{"formula": "Zr3Ni4Ge2", "sg": "P-62m", "xc": "r2SCAN meta-GGA", "net magnetization [μB/atom]": 0.00}
{"formula": "kröhnkite-type Na2Mn(SO4)2·2H2O", "xc": "r2SCAN+U", "net magnetization [μB/atom]": 0.00}
{"formula": "PuMnCsF6", "sg": "P312, trigonal", "xc": "r2SCAN+U", "net magnetization [μB/atom]": 0.00}
{"formula": "PaLi2Cs2S4", "sg": "C2/m, monoclinic", "xc": "r2SCAN+rVV10", "net magnetization [μB/atom]": 0.00}
{"formula": "PuAgBa2O6", "sg": "I4/m, tetragonal", "xc": "r2SCAN+U", "net magnetization [μB/atom]": 0.00}
{"formula": "Mn4GeAs3", "sg": "Pmm2, orthorhombic", "xc": "r2SCAN meta-GGA", "net magnetization [μB/atom]": 1.75}
{"formula": "Y9Al3N2", "sg": "P-3m1", "xc": "r2SCAN meta-GGA", "net magnetization [μB/atom]": 0.09}
{"formula": "FeCu3Fr2F12", "sg": "C2/m, monoclinic", "xc": "r2SCAN+U", "net magnetization [μB/atom]": 0.17}
{"formula": "AgTeO4", "sg": "Cccm, orthorhombic", "xc": "r2SCAN meta-GGA", "net magnetization [μB/atom]": 0.00}
{"formula": "U2NaO2Br6", "sg": "Immm, orthorhombic", "xc": "r2SCAN+rVV10", "net magnetization [μB/atom]": 0.00}
{"formula": "RhY4Se2", "sg": "Cmcm, orthorhombic", "xc": "r2SCAN+rVV10", "net magnetization [μB/atom]": 0.04}
{"formula": "FeCrP2", "sg": "Pmc2_1, orthorhombic", "xc": "r2SCAN meta-GGA", "net magnetization [μB/atom]": 0.00}
{"formula": "U3PaCs2O12", "sg": "R-3m, rhombohedral", "xc": "r2SCAN meta-GGA", "net magnetization [μB/atom]": 0.06}
{"formula": "CuPd2Ba8", "sg": "C2/m, monoclinic", "xc": "r2SCAN+rVV10", "net magnetization [μB/atom]": 0.04}
{"formula": "VSeCl", "sg": "C2/m", "xc": "r2SCAN+rVV10", "net magnetization [μB/atom]": 0.67}
{"formula": "TlNiPu2S4", "sg": "Cmcm", "xc": "r2SCAN meta-GGA", "net magnetization [μB/atom]": 0.00}
{"formula": "Ir4FeLa2Ge3", "sg": "P-4m2, tetragonal", "xc": "r2SCAN meta-GGA", "net magnetization [μB/atom]": 0.00}
{"formula": "AuPtNi2", "sg": "P4/nmm, tetragonal", "xc": "r2SCAN meta-GGA", "net magnetization [μB/atom]": 0.47}
{"formula": "MnCo4Ba5O14", "sg": "P2_1, monoclinic", "xc": "r2SCAN+U", "net magnetization [μB/atom]": 0.29}
{"formula": "MgY4", "sg": "R-3m, rhombohedral", "xc": "r2SCAN meta-GGA", "net magnetization [μB/atom]": 0.24}
{"formula": "NpLi3S4", "sg": "P2/c, monoclinic", "xc": "r2SCAN meta-GGA", "net magnetization [μB/atom]": 0.00}
{"formula": "RbUF5", "sg": "P21/c", "xc": "r2SCAN+U", "net magnetization [μB/atom]": 0.29}
{"formula": "Cr6UP4", "sg": "P-6m2, hexagonal", "xc": "r2SCAN meta-GGA", "net magnetization [μB/atom]": 0.00}
{"formula": "MoCdF6", "sg": "R-3, rhombohedral", "xc": "r2SCAN+U", "net magnetization [μB/atom]": 0.25}